Calculated properties

- surface step TaI5* + Si* ⟶ TaI4* + SiI* on TaSi2(10-12) terminated by Si: harmonic transition-state theory on optB88-vdW//rev-vdW-DF2 (remark: the same calculation in rev-vdW-DF2 missed its lab check on barriers; a lower path, on which other bonds change too, may exist; the barrier may be far too high, as the path may not begin at the reactant's lowest pose) common logarithm of the rate constant of the forward reaction in s⁻¹ per site, at 200 °C and unit coverages 3.2, common logarithm of the rate constant of the forward reaction in s⁻¹ per site, at 300 °C and unit coverages 4.9, common logarithm of the rate constant of the forward reaction in s⁻¹ per site, at 400 °C and unit coverages 6.1, log10(k_rev/s⁻¹) at 300 °C, per site at unit coverages -3.7
- Ru–acac bond cleavage on Ru(10-11) (Ru(acac)(CO)2* → Ru(CO)2* + acac*), acac: acetylacetonate: rev-vdW-DF2 (remark: this method puts whole depositions too far uphill) reaction energy relative to isolated adsorbed species, without coadsorbate interactions -0.56 eV
- isolated system of two neutral arsenic atoms, most stable electronic state found: scalar-relativistic r2SCAN HOMO energy at 1.2 Å -4.81 eV, HOMO energy at 1.3 Å -5.31 eV, HOMO energy at 1.4 Å -5.75 eV, HOMO energy at 1.5 Å -6.11 eV, HOMO energy at 1.6 Å -6.41 eV, HOMO energy at 1.8 Å -6.81 eV
- BN (space group #216), (111) lamella of four hexagonal-stacked layers, for the two interfaces together: LDA on r2SCAN geometries −eΔφ across the fault, going toward the cation face (φ = electrostatic potential) 0.155 eV
- an O vacancy with added N near the interface of amorphous Al2O3 on amorphous In3GaZn2O8, 0.6 Å into the amorphous In3GaZn2O8 from interface 2: r2SCAN (remark: one site in one model; not checked against measurements) dissociation energy for release of a free N atom, defect charge q = +1 in both initial and final states 4.45 eV, dissociation energy for release of a free N atom, defect charge q = 0 in both initial and final states 5.27 eV
- FE PbTiO3 (tetragonal, P4mm, (001) orientation) between the Ru-terminated faces of two RuAl(001) electrodes shorted together, TiO2-terminated film of 17 cation planes, RuAl electrodes (CsCl structure) coherently strained to the film, sharp interfaces, monodomain: TASK on r2SCAN+rVV10 geometries (remark: the same calculation in r2SCAN+rVV10 missed its lab check; the electrode is strained by up to 8.0%; carriers spilled into the film in r2SCAN+rVV10, so barriers and fields reflect a pinned band edge, not the interface; includes any change in the interface's bonding) change in electron barrier height on polarisation reversal (pointing away from the electrode minus towards it) 1.15 eV
- a-InGaZnO4 (cooling rate 3 K/ps), Zn atom (bonded to 4 O; 3.40 Å from the defect) at interstitial H (charge -1; as H on metal; nearest metals Zn at 1.6 Å, Zn at 1.9 Å, In at 2.5 Å, Zn at 2.7 Å and In at 2.8 Å): LAK on r2SCAN geometries (remark: such values missed their lab check; a learned potential made the glass; usually not the lowest form at this charge; includes a lasting rearrangement of the glass) zinc-67 quadrupolar coupling C_Q -23.3 MHz
- Pca2_1 Hf0.5Zr0.5O2 (001) slab in vacuum (2 cation layers), P_s along c, interleaved Hf and Zr atomic layers, double-sided H2O adsorption, 2 per side per 26 Å² cell: r2SCAN+rVV10 (remark: not checked against measurements; it may have no barrier to the lower form; only metastable) average metal–oxygen bond distance for O bonded to 4 cations at the positively poled surface 2.23 Å, average net atomic charge (Bader) of oxygen with 4 cation neighbors at the polarization's positive face -1.34 e, average cation–OH bond length for 2-fold coordinated OH on the positive polar surface 2.20 Å, average Bader charge q_B of OH bridging 2 cations on the positively polarised face -0.70 e
- BH3 adsorbed on the Rh(111) surface with 1.9 preadsorbed acetylacetonate ligands per nm², 1.57 nm² cell, acac: acetylacetonate: rev-vdW-DF2 (remark: this method missed its lab check on clean surfaces; the clean surface's cell may differ in width) coverage-induced change in adsorption energy from the clean surface (positive if weaker) 0.14 eV
- GeH(GeH3)2-H + CH3CO3H reaction (Ge–H oxidation in water, Ge cluster model), one-step oxidation, [etchant] = 1 M, 3 extra explicit H2O: ωB97M-V/SMD//B3LYP-D4 (remark: this method missed its lab check) relative electronic energy of the pre-reactive complex (separated reactants set to zero) -33.6 kJ mol⁻¹, relative electronic energy of the product complex (separated reactants set to zero) -400.0 kJ mol⁻¹
- oxygen vacancy in amorphous mixed In–Ga oxide, metal ratio In:Ga = 1:1, E_F at CBM, ½O2 as reference state, 180-atom structure no. 5: HSE06 (relaxed in HSE06) (remark: a learned potential made the glass; not checked against measurements) sum of the lowest formation energy and the long-range migration barrier, charge +2 3.08 eV
- gaseous ZnC7H16O in the saturated vapor over solid Zn4(OCH2tBu)4(Et)4, molecular crystal, space group P42/n, 2 formula units per primitive cell: r2SCAN-D4//rev-vdW-DF2 (remark: the same calculation in rev-vdW-DF2 missed its lab check on differences between like compounds; melting and decomposition are ignored; this method overstates metal-organics' vapor pressures, on average over tenfold; a very soft mode may overstate the entropy and pressure) mole fraction at T(P_vap = 1 Torr) 0.010
- P42/nmc-phase HfO2 with 12.5% Gd and 6.25% Ti cation substitution, compensated by vacancies on 3.12% of the O sites, fully relaxed, single Hf26Gd4Ti2O62 SQS: r2SCAN (remark: not checked against measurements; the tetragonal cell is distorted, and is tetragonal only on average; nearer to cubic than to tetragonal; 4f levels left out) calculated band gap (counting any defect levels) 3.5 eV
- bare copper(111), reaction WCl5 → WCl4* + Cl*, cell footprint 0.88 nm²: r2SCAN+rVV10 (remark: not checked against measurements) ΔE_rxn (separated reactants → adsorbed products) -3.07 eV
- GaN in the flat-layer P6_3/mmc-type hexagonal structure (planarity imposed), 16.7% of cation sites occupied by Y, on a wurtzite-phase (0001) template at -2% epitaxial strain, single quasirandom Ga40Y8N48 supercell: r2SCAN+rVV10 mean Ga charge state from Bader partitioning, positive for electron loss 1.63 e, mean Y charge state from Bader partitioning, positive for electron loss 2.01 e, mean N charge state from Bader partitioning, positive for electron loss -1.69 e
- In-Ga-Zn oxide (amorphous, 2:1:1 metal atomic ratio), In atom (neighbours O at 2.11, 2.12, 2.17, 2.20 and 2.21 Å; nearest metal Ga at 3.10 Å; 4.76 Å from the defect) at an O vacancy holding one H (charge 0; as H on metal; the missing O was bonded to 1 In, 1 Ga and 1 Zn; nearest metals Zn at 2.0 Å, Ga at 2.2 Å, In at 2.2 Å, Ga at 3.0 Å and Zn at 3.5 Å): r2SCAN (remark: not checked against measurements; a learned potential made the glass; the structure isn't a minimum in HSE06; it may ionize in a larger cell; this method's Ga and In couplings were 30 to 70% too small in two measured radicals; the isotropic part lacks core polarization; this form is never the stable one in HSE06) isotropic ¹¹⁵In HFCC 137 MHz, ¹¹⁵In HFCC (smallest-magnitude principal component) 125 MHz, principal value of A(¹¹⁵In) with the second-largest magnitude 126 MHz, largest-magnitude eigenvalue of the In-115 hyperfine matrix 158 MHz
- gaseous Zr(CH2SiMe3)Cl3⁻, doublet, anion of: trichloro(trimethylsilylmethyl)zirconium: ωB97X-D3(BJ) Zr Hirshfeld charge 0.40 e, Hirshfeld charge on the trimethylsilylmethyl ligand -0.40 e, Hirshfeld (stockholder) charge of each Cl atom -0.33 e, integrated spin density on the Zr atom (Hirshfeld partitioning) 0.81, Hirshfeld spin population on the trimethylsilylmethyl ligand 0.07, unpaired spin population on each chlorine from Hirshfeld analysis 0.04
- gaseous CoCl(NH2), name: amidochlorocobalt: ωB97X-D3(BJ) internuclear separation R(Co–Cl) 2.149 Å, internuclear separation R(Co–N) 1.799 Å, angle subtended at Co by Cl and N 180 degrees
- amorphous SiO2 slab bearing 4.1 OH per square nanometer of surface, band of the antisymmetric Si-O stretch of O bonded to two Si (one mode per cell) at the reacting site after the step O-H* + SiMe3Cl → O-SiMe2Cl* + CH4, cell covering 1.5 square nanometres: PBEsol (remark: such values missed their lab check in r2SCAN+rVV10; one small patch, and a learned potential made the glass; the product may have lower forms) vibrational frequency in the harmonic approximation 1118 cm-1
- reaction Nb(SH)(g) → Nb(g) + SH(g): PBE0-D3(BJ)//ωB97X-D3(BJ) (remark: not checked against measurements) dissociation energy at 0 K 3.54 eV
- B6Ta5 (space group #65): r2SCAN+rVV10//rev-vdW-DF2 (remark: not checked against measurements) heat of formation -0.9 eV per atom
- first intermediate in the aqueous cleavage of the Si-O bond of Si(CH3)2(OH)-OSi(OH)3 (a cluster model of a low-k organosilicate) by water, 3 further explicit waters, in pure water, associative path; at this point: adduct: ωB97M-V/SMD//B3LYP-D4 Wiberg bond index of the Si–O bond to the leaving group 0.47, IAO charge on the central Si atom 1.66 e, IAO partial charge of the leaving oxygen atom -1.05 e
- splitting of chemisorbed SiH3Cl into adsorbed SiH3 and a chlorine adatom on Si-terminated NbSi2(10-12): rev-vdW-DF2 (remark: not checked against measurements) reaction energy relative to isolated adsorbed species, without coadsorbate interactions -0.61 eV
- Sn adatom on freestanding monolayer 1T-SnS2: dielectric-dependent range-separated hybrid r2SCAN upper end of the range of stable charges 2 e, smallest stable q (signed) 0.00 e
- aqueous [Al(C6H4O2)(OH)(H2O)3], octahedral, singlet, ligand bound by 2 phenolic O; ligand, in any protonation state: catecholate: ωB97M-V/SMD//B3LYP-D4 with no outer waters HOMO energy -7.442 eV, orbital energy of the possibly diffuse LUMO 0.542 eV, implicit solvation energy -158.0 kJ mol⁻¹, dipole moment 9.20 D
- process Ti(NH3)Cl2(a) → Ti(HCl)(NH2)Cl(a) at the N/Ti-terminated TiN(100) surface: optB88-vdW//rev-vdW-DF2 (remark: this method puts whole depositions too far uphill) reaction energy relative to isolated adsorbed species, without coadsorbate interactions 1.56 eV
- single gas-phase pair of neutral Cd and Re atoms, pair energy minus the sum of the isolated-atom energies, lowest state found: scalar-relativistic MP2 (remark: not checked against measurements) interaction energy at a separation of 0.4 Å 8022.6 eV, interaction energy at a separation of 1 Å 270.9 eV
- hydrogen interstitial (H_i) in a-In-Sn-Zn-O with In:Sn:Zn = 3:1:2, q = +1, O–H configuration, O bonds to In/Sn/Zn of 2.13/2.17/2.43 Å, second-shortest H–O distance 1.68 Å: r2SCAN (remark: a learned potential made the glass; this method's wavenumbers just missed their lab check) harmonic O-H stretching frequency 3115 cm-1, length of the O–H bond 0.993 Å, net atomic charge of H from Bader analysis 0.61 e
- In-Ga-Zn oxide (amorphous, 1:3:2 metal atomic ratio), 24 Zn atoms, sample 7, generated by quenching, no defect introduced: r2SCAN (remark: such values missed their lab check; a learned potential made the glass) average absolute nuclear quadrupole coupling constant C_Q of ⁶⁷Zn across all sites 23.6 MHz, average magnitude of C_Q(⁶⁷Zn) for the 21 Zn atoms bonded to 4 O 24.7 MHz, average magnitude of C_Q(⁶⁷Zn) for the 3 Zn atoms bonded to 5 O 16.5 MHz
- NiPZr2 (space group #11), r2SCAN-relaxed structure, b < a < c: HSE06 + Boltzmann transport with a constant relaxation time (remark: the same calculation in r2SCAN missed its lab check on Hall coefficients for a constant mean free path; so anisotropic that a polycrystal's value can lie far from the mean) orientation-averaged normal Hall coefficient at 295 K (low field, negative for n-type conduction) 0.115 ×10⁻¹⁰ m³/C
- Si44N62H26 model of a-SiN:H with 20% hydrogen content, reaction Si-N + H2O → Si-OH + H-N of one molecule with one Si-N bond, averaged over 3 representative bonds: r2SCAN+rVV10 (remark: barely checked against measurements; the glass is a bond-switching model; probably about 0.2 eV too low, to judge by coupled cluster on molecules; many such bonds gave no path; at some sites the attacked bond doesn't fully break) energy barrier relative to the most stable pre-reaction complex at the bond 1.96 eV
- bare Mo(110), reaction Mo(cht)(CO)3 → Mo(cht)(CO)2* + CO* (Mo(cht)(CO)3 = tricarbonyl(cycloheptatriene)molybdenum) at a full inhibitor layer of (dimethylamino)trimethylsilane (bound by SiMe3(NMe2) → SiC5H14N* + ½ H2; 2.0 per nm²), less one molecule per cell,, 1.54 nm² cell, gas at 10 Pa: transition-state theory on optB88-vdW//r2SCAN+rVV10 (remark: not checked against measurements; from a constrained structure, not a true saddle; the product can fall back, so it assumes a further step that takes 1 s; with estimated vibrations) log10 of the net rate per site in s⁻¹ at 150 °C, ignoring competing reactions 2.1, log10 of the net rate per site in s⁻¹ at 250 °C, ignoring competing reactions 1.8, log10 of the net rate per site in s⁻¹ at 350 °C, ignoring competing reactions 1.6